DFT results

| Formula | Symmetry | Functional | Result |
|---|---|---|---|
| Mg1 Pb2 Se2 Te1 | Immm, No. 71 | PBEsol | atomic volume 27 Å³ per atom |
| Ge1 Li1 P1 | P3m1, No. 156 | HSE06 | theoretical band gap 1.0 eV |